Computed values

Calculations on the reaction CH3CH* → CH3* + CH* on Rh(111) with RPBE//rev-vdW-DF2 (remark: not checked against measurements) yield a reaction energy E_rxn, non-interacting separate adsorbates of 0.06 eV. With HSE06, we obtain for polar orthorhombic (Pca21) HfO2 with Al on 6.25% of the cation sites and V on 6.25% of the cation sites (stress-free, one quasi-random Hf28Al2V2O64 cell, single domain, axis 1 the long one and 3 along the polarization as counted from fluorite) (remark: not checked against measurements; the polar phase is strongly distorted) a stiffness matrix element C11 of 154 GPa, a stiffness matrix element C22 of 360 GPa, a stiffness matrix element C33 of 341 GPa, a stiffness matrix element C23 of 115 GPa, a stiffness matrix element C13 of 17 GPa and a stiffness matrix element C12 of 83 GPa. Calculations on a C atom occupying a S lattice site in zinc-blende CdS with r²SCAN with HSE06 band edges (remark: such peaks were too low in GaN) yield a vertical emission energy for radiative hole capture by the -1 state of 0.75 eV. With r²SCAN+rVV10, we obtain for the etch step *HfF4 + *O + HF(g) + HF(g) → *HfF4-F + *O-H + HF(g) (HF splitting its H-F bond over HfF4 and O, with a second HF as the proton's relay) on amorphous HfO2 surface with an F coverage of 6.7 nm⁻² (initial first coordination shell of one Hf: O at 1.96, 2.03, 2.03 Å and F at 2.16, 2.18, 2.25, 2.43 Å, in-plane cell area 1.19 nm²) (remark: not checked against measurements; one patch of a glass that a learned potential made; one site of one small amorphous model; other bonds change too; the product isn't quite the equation's; the surface is metastable, as it has a lower form) a reaction energy ΔE = E(separated products) − E(separated reactants) of -1.30 eV, a final-state energy before desorption, relative to the separated reactants of -1.82 eV and a reaction energy of the product desorption step of 0.52 eV. Calculations on cadmium-doped ZnO, hexagonal BN-like polymorph with planarity enforced, 33.3% cation-site doping (stress-free, Zn32Cd16O48 SQS supercell, one configuration) with r²SCAN+rVV10 yield a mean atomic charge of Zn from Bader analysis of 1.30 e, a mean atomic charge of Cd from Bader analysis of 1.23 e and a mean atomic charge of O from Bader analysis of -1.28 e. Calculations on the Mg–Ru pair (neutral atoms, isolated) (lowest electronic state found, relative to the separated-atom limit) with scalar-relativistic r²SCAN (remark: not checked against measurements) yield a pair potential V(r) at r = 1.8 Å of 2.081 eV, a pair potential V(r) at r = 2 Å of 0.230 eV, a pair potential V(r) at r = 2.2 Å of -0.481 eV and a pair potential V(r) at r = 2.4 Å of -0.928 eV. With RPBE on rescaled rev-vdW-DF2 geometries, we obtain for zinc replacing one molybdenum atom 1.7 Å beneath the silicon-terminated (10-11) face of hexagonal MoSi2 (Zn does not stay on-site when relaxed) (remark: the same calculation in rev-vdW-DF2 missed its lab check on pure metals) a reaction energy ΔE for host + Zn(s) → Zn-substituted host + Mo(s) of 1.88 eV and a ΔE_seg (this site minus the equivalent site at 4.6 Å depth) of -1.45 eV. Calculations on atomic O on the Al/Co-terminated CoAl(110) surface (1.5 O atoms/nm², most stable site) with r²SCAN+rVV10 on rescaled rev-vdW-DF2 geometries (remark: the same calculation in rev-vdW-DF2 missed its lab check on pure metals; the slab may have a lower magnetic state) yield an oxygen chemisorption energy (gas reference: H2O minus H2, exothermic negative) of -0.90 eV. Calculations on an O atom (bonded to 2 In and 2 Zn at 1.97 to 2.23 Å) in a-InZnO (In:Zn = 1:5) (quenched, defect-free, sample ID 1) with r2SCAN (remark: such values missed their lab check; a learned potential made the glass) yield a nuclear quadrupole coupling constant C_Q of ¹⁷O of -1.66 MHz and a η (EFG) of 0.85. With LDA, we obtain for TiO2 with a rutile-type crystal structure ((110) film strained 50% of the way to the lattice of MoO2, space group Imma, the ideal rutile cell's axes a ≤ b, single domain at 0 K and fixed strain) (remark: the same calculation in r2SCAN+rVV10 missed its lab check; undoped rutile TiO2 comes out much too soft) a ⟨ε_s⟩ of 117, an out-of-plane static dielectric constant of 89.5, an ε_s along a of 90.7, a static ε_r along b of 90.7 and a static permittivity ε_c of 171. Calculations on F on P's site in zinc-blende InP in F-43m (charge +2, F relaxed off the site) with r2SCAN (remark: rough, as a distortion around the defect is nearly unstable) yield a F–In stretching force constant for the 2 nearest In atoms among the neighbors of F and of its initial site of 2.5 eV/Å², a F–In bond-stretching force constant (3rd closest In atom among the neighbours of F and of its original site) of -0.6 eV/Å² and a F–In stretching force constant for the 4th nearest In among the neighbors of F and of its initial site of -0.5 eV/Å². Calculations on the (10-10) surface of wurtzite ZnO with 4.5 HBr per nm² adsorbed on the bare surface (1.34 nm² supercell) with r²SCAN+rVV10 (remark: from a provisional projection) yield a mean H-O ICOHP for added H bonded to 1 O of -9.13 eV and an ICOBI_avg (H–O) for added H with 1 H–O bonds of 0.75. With PBE0-D3(BJ)//ωB97X-D3(BJ), we obtain for the electron-induced ion-pair dissociation of gaseous Co(CO)2(NO)(PH3) into PH3⁺ and Co(CO)2(NO)⁻ (remark: not checked against measurements) a thermochemical onset at 0 K of 9.20 eV. Calculations on the etch step (*Si)(*SiH)2SiH + HBr(g) → (*SiH)2SiHBr + *SiH (HBr breaking the Si-Si back bond) on Si(110), with one H on each top Si atom (1.25 nm² cell) with rev-vdW-DF2//r²SCAN+rVV10 (remark: r2SCAN+rVV10 missed its lab check on barriers) yield an E_act (adsorbed reactants → TS) of 1.96 eV, an energy of the transition state with respect to the infinitely separated reactants of 1.79 eV, a ΔE‡_rev of 2.23 eV and an effective activation energy E_a,eff (greatest rise from any state to any later state) of 1.96 eV. Calculations on an As atom occupying an Al lattice site in wurtzite AlN in P6_3mc, #186 (charge -3, spin 1/2, about C1 symmetry, nucleus: Al with 4 N at 1.81 to 1.90 Å, 3.22 Å from the atom with the most spin) with HSE06 (remark: this charge is never the stable one) yield an e²qQ/h of ²⁷Al of -4.97 MHz, a quadrupole asymmetry parameter of 0.54, a site spin magnetisation (Voronoi-cell integration) of 0.007 electrons, a spin-up minus spin-down s occupation in the atom's PAW sphere of 0.003 electrons, a l = 1 component of the spin population in the atom's PAW sphere of 0.004 electrons and a N_d↑ − N_d↓ in the atom's PAW sphere of 0.002 electrons. With HSE06 on r²SCAN geometries, we obtain for the intrinsic-type stacking fault on the (111) plane of GaP in F-43m, #216 a fault energy per unit area of 39.1 mJ/m².